Calculations on Cs2BeO2 (space group P2_1/c) with r2SCAN shifted to the HSE06 gap yield a photon energy at which the direct absorption coefficient reaches 1 μm⁻¹ of 4.64 eV, a calculated excess of the optical onset over the energy gap of 0.50 eV, a photon energy at which the direct absorption coefficient reaches 10 μm⁻¹ of 5.33 eV, an optical absorption coefficient for vertical transitions at a wavelength of 589 nm of 0.00 per μm and an ideal solar cell efficiency for a 0.5 μm thick absorber with direct absorption only of 0.0 %.

Calculations on Ba4(HF2)(PF6)3F4 (space group P-1) with r2SCAN shifted to the HSE06 gap yield a photon energy at which the direct absorption coefficient reaches 1 μm⁻¹ of 8.99 eV, a calculated excess of the optical onset over the energy gap of 0.45 eV, a photon energy at which the direct absorption coefficient reaches 10 μm⁻¹ of 10.70 eV, an optical absorption coefficient for vertical transitions at a wavelength of 589 nm of 0.00 per μm and an ideal solar cell efficiency for a 0.5 μm thick absorber with direct absorption only of 0.0 %.

With r2SCAN+U shifted to the HSE06 gap, we obtain for FrK2VO4 (space group I-42m) a photon energy at which the direct absorption coefficient reaches 1 μm⁻¹ of 5.29 eV, a calculated excess of the optical onset over the energy gap of 0.04 eV, a photon energy at which the direct absorption coefficient reaches 10 μm⁻¹ of 5.45 eV, an optical absorption coefficient for vertical transitions at a wavelength of 589 nm of 0.00 per μm and an ideal solar cell efficiency for a 0.5 μm thick absorber with direct absorption only of 0.0 %.

With r2SCAN shifted to the HSE06 gap, we obtain for lithium rubidium molybdate (space group Cc) a photon energy at which the direct absorption coefficient reaches 1 μm⁻¹ of 6.16 eV, a calculated excess of the optical onset over the energy gap of 0.02 eV, a photon energy at which the direct absorption coefficient reaches 10 μm⁻¹ of 6.19 eV, an optical absorption coefficient for vertical transitions at a wavelength of 589 nm of 0.00 per μm and an ideal solar cell efficiency for a 0.5 μm thick absorber with direct absorption only of 0.0 %.

With r2SCAN shifted to the HSE06 gap, we obtain for K2Li12Te7 (space group P-3) a photon energy at which the direct absorption coefficient reaches 1 μm⁻¹ of 3.30 eV, a calculated excess of the optical onset over the energy gap of 0.33 eV, a photon energy at which the direct absorption coefficient reaches 10 μm⁻¹ of 3.89 eV, an optical absorption coefficient for vertical transitions at a wavelength of 589 nm of 0.00 per μm and an ideal solar cell efficiency for a 0.5 μm thick absorber with direct absorption only of 2.1 %.

Calculations on Ti3TeO8 (space group P1) with r2SCAN shifted to the HSE06 gap yield a photon energy at which the direct absorption coefficient reaches 1 μm⁻¹ of 4.83 eV, a calculated excess of the optical onset over the energy gap of 0.10 eV, a photon energy at which the direct absorption coefficient reaches 10 μm⁻¹ of 4.90 eV, an optical absorption coefficient for vertical transitions at a wavelength of 589 nm of 0.00 per μm and an ideal solar cell efficiency for a 0.5 μm thick absorber with direct absorption only of 0.0 %.

With r2SCAN+rVV10 shifted to the HSE06 gap, we obtain for Rb2KPuBr6 (space group P2_1/c) a photon energy at which the direct absorption coefficient reaches 1 μm⁻¹ of 5.52 eV, a calculated excess of the optical onset over the energy gap of 1.95 eV, a photon energy at which the direct absorption coefficient reaches 10 μm⁻¹ of 5.60 eV, an optical absorption coefficient for vertical transitions at a wavelength of 589 nm of 0.00 per μm and an ideal solar cell efficiency for a 0.5 μm thick absorber with direct absorption only of 0.1 %.

With r2SCAN shifted to the HSE06 gap, we obtain for lanthanum magnesium titanate (space group R-3) a photon energy at which the direct absorption coefficient reaches 1 μm⁻¹ of 5.08 eV, a calculated excess of the optical onset over the energy gap of 0.11 eV, a photon energy at which the direct absorption coefficient reaches 10 μm⁻¹ of 5.25 eV, an optical absorption coefficient for vertical transitions at a wavelength of 589 nm of 0.00 per μm and an ideal solar cell efficiency for a 0.5 μm thick absorber with direct absorption only of 0.0 %.

Calculations on GaPaV2O8 (space group Cmmm) with r2SCAN shifted to the HSE06 gap yield a photon energy at which the direct absorption coefficient reaches 1 μm⁻¹ of 3.21 eV, a calculated excess of the optical onset over the energy gap of 0.22 eV, a photon energy at which the direct absorption coefficient reaches 10 μm⁻¹ of 3.27 eV, an optical absorption coefficient for vertical transitions at a wavelength of 589 nm of 0.00 per μm and an ideal solar cell efficiency for a 0.5 μm thick absorber with direct absorption only of 2.6 %.

Calculations on ZnGeO3 (space group Pnma) with r2SCAN shifted to the HSE06 gap yield a photon energy at which the direct absorption coefficient reaches 1 μm⁻¹ of 4.59 eV, a calculated excess of the optical onset over the energy gap of 0.62 eV, a photon energy at which the direct absorption coefficient reaches 10 μm⁻¹ of 5.16 eV, an optical absorption coefficient for vertical transitions at a wavelength of 589 nm of 0.00 per μm and an ideal solar cell efficiency for a 0.5 μm thick absorber with direct absorption only of 0.0 %.

With r2SCAN+rVV10 shifted to the HSE06 gap, we obtain for K2AtBr (space group R-3m) a photon energy at which the direct absorption coefficient reaches 1 μm⁻¹ of 4.11 eV, a calculated excess of the optical onset over the energy gap of 0.05 eV, a photon energy at which the direct absorption coefficient reaches 10 μm⁻¹ of 5.58 eV, an optical absorption coefficient for vertical transitions at a wavelength of 589 nm of 0.00 per μm and an ideal solar cell efficiency for a 0.5 μm thick absorber with direct absorption only of 0.0 %.

Calculations on Tl2TiBrCl5 (space group I4mm) with r2SCAN+rVV10 shifted to the HSE06 gap yield a photon energy at which the direct absorption coefficient reaches 1 μm⁻¹ of 3.02 eV, a calculated excess of the optical onset over the energy gap of 0.23 eV, a photon energy at which the direct absorption coefficient reaches 10 μm⁻¹ of 3.30 eV, an optical absorption coefficient for vertical transitions at a wavelength of 589 nm of 0.00 per μm and an ideal solar cell efficiency for a 0.5 μm thick absorber with direct absorption only of 3.9 %.

With r2SCAN+U shifted to the HSE06 gap, we obtain for Ca2ZnFeSi4O12 (space group C2) a photon energy at which the direct absorption coefficient reaches 1 μm⁻¹ of 5.55 eV, a calculated excess of the optical onset over the energy gap of 2.01 eV, a photon energy at which the direct absorption coefficient reaches 10 μm⁻¹ of 6.78 eV, an optical absorption coefficient for vertical transitions at a wavelength of 589 nm of 0.00 per μm and an ideal solar cell efficiency for a 0.5 μm thick absorber with direct absorption only of 0.0 %.

With r2SCAN+rVV10 shifted to the HSE06 gap, we obtain for C6H9N3S3 (space group P6_3/m) a photon energy at which the direct absorption coefficient reaches 1 μm⁻¹ of 4.00 eV, a calculated excess of the optical onset over the energy gap of 0.00 eV, a photon energy at which the direct absorption coefficient reaches 10 μm⁻¹ of 4.08 eV, an optical absorption coefficient for vertical transitions at a wavelength of 589 nm of 0.00 per μm and an ideal solar cell efficiency for a 0.5 μm thick absorber with direct absorption only of 0.0 %.

With r2SCAN shifted to the HSE06 gap, we obtain for barium yttrium oxide (space group Cmcm) a photon energy at which the direct absorption coefficient reaches 1 μm⁻¹ of 4.99 eV, a calculated excess of the optical onset over the energy gap of 0.58 eV, a photon energy at which the direct absorption coefficient reaches 10 μm⁻¹ of 6.02 eV, an optical absorption coefficient for vertical transitions at a wavelength of 589 nm of 0.00 per μm and an ideal solar cell efficiency for a 0.5 μm thick absorber with direct absorption only of 0.0 %.

Calculations on Na3Co2MnO6 (space group C2/m) with r2SCAN+U shifted to the HSE06 gap yield a photon energy at which the direct absorption coefficient reaches 1 μm⁻¹ of 2.91 eV, a calculated excess of the optical onset over the energy gap of 0.11 eV, a photon energy at which the direct absorption coefficient reaches 10 μm⁻¹ of 4.36 eV, an optical absorption coefficient for vertical transitions at a wavelength of 589 nm of 0.00 per μm and an ideal solar cell efficiency for a 0.5 μm thick absorber with direct absorption only of 4.3 %.

With r2SCAN shifted to the HSE06 gap, we obtain for Mg2SnS4 (space group Pnma) a photon energy at which the direct absorption coefficient reaches 1 μm⁻¹ of 3.29 eV, a calculated excess of the optical onset over the energy gap of 0.05 eV, a photon energy at which the direct absorption coefficient reaches 10 μm⁻¹ of 3.89 eV, an optical absorption coefficient for vertical transitions at a wavelength of 589 nm of 0.00 per μm and an ideal solar cell efficiency for a 0.5 μm thick absorber with direct absorption only of 2.3 %.

With r2SCAN+rVV10 shifted to the HSE06 gap, we obtain for C13H13NO4 (space group P-1) a photon energy at which the direct absorption coefficient reaches 1 μm⁻¹ of 3.28 eV, a calculated excess of the optical onset over the energy gap of 0.02 eV, a photon energy at which the direct absorption coefficient reaches 10 μm⁻¹ of 3.96 eV, an optical absorption coefficient for vertical transitions at a wavelength of 589 nm of 0.00 per μm and an ideal solar cell efficiency for a 0.5 μm thick absorber with direct absorption only of 1.4 %.

Calculations on Na2LiBiCl6 (space group R3) with r2SCAN+rVV10 shifted to the HSE06 gap yield a photon energy at which the direct absorption coefficient reaches 1 μm⁻¹ of 5.08 eV, a calculated excess of the optical onset over the energy gap of 0.04 eV, a photon energy at which the direct absorption coefficient reaches 10 μm⁻¹ of 5.13 eV, an optical absorption coefficient for vertical transitions at a wavelength of 589 nm of 0.00 per μm and an ideal solar cell efficiency for a 0.5 μm thick absorber with direct absorption only of 0.0 %.

With r2SCAN+rVV10 shifted to the HSE06 gap, we obtain for lithium hexachloroniobate (space group R-3) a photon energy at which the direct absorption coefficient reaches 1 μm⁻¹ of 3.25 eV, a calculated excess of the optical onset over the energy gap of 0.12 eV, a photon energy at which the direct absorption coefficient reaches 10 μm⁻¹ of 3.34 eV, an optical absorption coefficient for vertical transitions at a wavelength of 589 nm of 0.00 per μm and an ideal solar cell efficiency for a 0.5 μm thick absorber with direct absorption only of 2.4 %.

With r2SCAN shifted to the HSE06 gap, we obtain for Na2LiAg3Cl6 (space group C2/m) a photon energy at which the direct absorption coefficient reaches 1 μm⁻¹ of 4.88 eV, a calculated excess of the optical onset over the energy gap of 0.81 eV, a photon energy at which the direct absorption coefficient reaches 10 μm⁻¹ of 5.81 eV, an optical absorption coefficient for vertical transitions at a wavelength of 589 nm of 0.00 per μm and an ideal solar cell efficiency for a 0.5 μm thick absorber with direct absorption only of 0.0 %.

Calculations on SrCrSn(PO4)3 (space group R-3) with r2SCAN+U shifted to the HSE06 gap yield a photon energy at which the direct absorption coefficient reaches 1 μm⁻¹ of 6.18 eV, a calculated excess of the optical onset over the energy gap of 0.80 eV, a photon energy at which the direct absorption coefficient reaches 10 μm⁻¹ of 6.37 eV, an optical absorption coefficient for vertical transitions at a wavelength of 589 nm of 0.00 per μm and an ideal solar cell efficiency for a 0.5 μm thick absorber with direct absorption only of 0.0 %.

Calculations on CsBi(SeO4)2 (space group R-3) with r2SCAN shifted to the HSE06 gap yield a photon energy at which the direct absorption coefficient reaches 1 μm⁻¹ of 4.90 eV, a calculated excess of the optical onset over the energy gap of 0.07 eV, a photon energy at which the direct absorption coefficient reaches 10 μm⁻¹ of 5.29 eV, an optical absorption coefficient for vertical transitions at a wavelength of 589 nm of 0.00 per μm and an ideal solar cell efficiency for a 0.5 μm thick absorber with direct absorption only of 0.0 %.

With r2SCAN+rVV10 shifted to the HSE06 gap, we obtain for (NO)(IF5)(NO3) (space group P-1) a photon energy at which the direct absorption coefficient reaches 1 μm⁻¹ of 3.29 eV, a calculated excess of the optical onset over the energy gap of 0.03 eV, a photon energy at which the direct absorption coefficient reaches 10 μm⁻¹ of 3.32 eV, an optical absorption coefficient for vertical transitions at a wavelength of 589 nm of 0.00 per μm and an ideal solar cell efficiency for a 0.5 μm thick absorber with direct absorption only of 2.3 %.

Calculations on Ag3Mo3O9(AsO4) (space group P-1) with r2SCAN shifted to the HSE06 gap yield a photon energy at which the direct absorption coefficient reaches 1 μm⁻¹ of 2.85 eV, a calculated excess of the optical onset over the energy gap of 0.04 eV, a photon energy at which the direct absorption coefficient reaches 10 μm⁻¹ of 3.23 eV, an optical absorption coefficient for vertical transitions at a wavelength of 589 nm of 0.00 per μm and an ideal solar cell efficiency for a 0.5 μm thick absorber with direct absorption only of 6.2 %.

With r2SCAN shifted to the HSE06 gap, we obtain for RbLuO2 (space group R-3m) a photon energy at which the direct absorption coefficient reaches 1 μm⁻¹ of 5.19 eV, a calculated excess of the optical onset over the energy gap of 0.17 eV, a photon energy at which the direct absorption coefficient reaches 10 μm⁻¹ of 5.45 eV, an optical absorption coefficient for vertical transitions at a wavelength of 589 nm of 0.00 per μm and an ideal solar cell efficiency for a 0.5 μm thick absorber with direct absorption only of 0.0 %.

With r2SCAN shifted to the HSE06 gap+SOC, we obtain for Bi3BO6 (space group Pnma) a photon energy at which the direct absorption coefficient reaches 1 μm⁻¹ of 3.08 eV, a calculated excess of the optical onset over the energy gap of 0.27 eV, a photon energy at which the direct absorption coefficient reaches 10 μm⁻¹ of 3.39 eV, an optical absorption coefficient for vertical transitions at a wavelength of 589 nm of 0.00 per μm and an ideal solar cell efficiency for a 0.5 μm thick absorber with direct absorption only of 3.8 %.

With r2SCAN+rVV10 shifted to the HSE06 gap, we obtain for C16H12N2S3 (space group P-1) a photon energy at which the direct absorption coefficient reaches 1 μm⁻¹ of 4.28 eV, a calculated excess of the optical onset over the energy gap of 0.09 eV, a photon energy at which the direct absorption coefficient reaches 10 μm⁻¹ of 4.52 eV, an optical absorption coefficient for vertical transitions at a wavelength of 589 nm of 0.00 per μm and an ideal solar cell efficiency for a 0.5 μm thick absorber with direct absorption only of 0.0 %.

Calculations on Pa(PO4)F2 (space group Pmmn) with r2SCAN+rVV10 shifted to the HSE06 gap yield a photon energy at which the direct absorption coefficient reaches 1 μm⁻¹ of 5.53 eV, a calculated excess of the optical onset over the energy gap of 0.32 eV, a photon energy at which the direct absorption coefficient reaches 10 μm⁻¹ of 5.63 eV, an optical absorption coefficient for vertical transitions at a wavelength of 589 nm of 0.00 per μm and an ideal solar cell efficiency for a 0.5 μm thick absorber with direct absorption only of 0.0 %.

Calculations on SrCoPaO5 (space group C2/c) with r2SCAN+U shifted to the HSE06 gap yield a photon energy at which the direct absorption coefficient reaches 1 μm⁻¹ of 3.15 eV, a calculated excess of the optical onset over the energy gap of 0.06 eV, a photon energy at which the direct absorption coefficient reaches 10 μm⁻¹ of 3.69 eV, an optical absorption coefficient for vertical transitions at a wavelength of 589 nm of 0.00 per μm and an ideal solar cell efficiency for a 0.5 μm thick absorber with direct absorption only of 2.8 %.

Calculations on RbLiFeSe2 (space group I-4m2) with r2SCAN shifted to the HSE06 gap yield a photon energy at which the direct absorption coefficient reaches 1 μm⁻¹ of 2.83 eV, a calculated excess of the optical onset over the energy gap of 0.17 eV, a photon energy at which the direct absorption coefficient reaches 10 μm⁻¹ of 3.03 eV, an optical absorption coefficient for vertical transitions at a wavelength of 589 nm of 0.00 per μm and an ideal solar cell efficiency for a 0.5 μm thick absorber with direct absorption only of 6.1 %.

Calculations on CuSn(BO3)2 (space group P-1) with r2SCAN shifted to the HSE06 gap yield a photon energy at which the direct absorption coefficient reaches 1 μm⁻¹ of 4.14 eV, a calculated excess of the optical onset over the energy gap of 0.07 eV, a photon energy at which the direct absorption coefficient reaches 10 μm⁻¹ of 5.39 eV, an optical absorption coefficient for vertical transitions at a wavelength of 589 nm of 0.00 per μm and an ideal solar cell efficiency for a 0.5 μm thick absorber with direct absorption only of 0.0 %.